Simulation summary

cubic Cu3SbS4 [P-43m], fixed Cu3AsS4 cell by r²SCAN => density of states within about 0.2 eV of the Fermi energy 0.164 states/eV per atom
trigonal Al3Mn4Ti2 [P-3m1] by PET-OMat-S (machine-learned potential) => atomic volume 13.1 Å^3/atom
tetragonal Zn4FeSc2Ge2 [I4/mmm], NM calculation by r²SCAN => density of states within about 0.4 eV of the Fermi energy 0.498 states/eV per atom, ΔE relative to the FM-initialized calculation 1023 meV per Fe atom
trigonal Ti6O [P-31c], (0001) biaxial strain, ε_∥ = +2%, ε_⊥ = 0 by PBEsol+DMFT => largest long-lived d-shell local moment in the paramagnetic state 0.106 μB, max. instantaneous d moment 1.653 μB, ratio of the quasiparticle effective mass to the band mass 1.248